Sn₃In₃Sr₂BaH₃ [R3] was studied in RPA@r2SCAN, where its E_mix (ref. BaInSnH and SrInSnH, both P3m1) equals -0.690 meV/atom.